We ran r2SCAN meta-GGA on Co5Zn2GaB2 [P4/mbm, #127] and found that its absorption cross section per unit volume of a small sphere in water from 400 to 700 nm is 20 μm²/μm³ and its absorption cross section per unit volume of a small sphere in water from 700 to 1350 nm is 6.1 μm²/μm³.
When TaNbCo2 [P2_1/m, #11] is calculated with r2SCAN meta-GGA, the net spin moment is 0.0 μB per atom.
We ran r2SCAN meta-GGA on HfMo5 [Cmmm, #65] and found that its Hf 5d contribution to N(E_F) in states per eV per Hf atom is 0.35 and its Mo 4d contribution to N(E_F) in states per eV per Mo atom is 0.48.
We ran r2SCAN meta-GGA on MgFeP [Pnma, #62] and found that its enthalpy of formation is -0.5 eV/atom.